First-principles data

Mn2Co3Al(010) slab (Cmmm), 11.9 Å film; DFT-LDA (remark: doubtful: it includes the strain energy of another functional's geometry); specific surface energy: 3.51 J/m²
CuZnRhO4 (Imma); optPBE-vdW; near-Fermi-level density of states (DOS, window half-width ≈ 0.4 eV): 0.652 states/eV per atom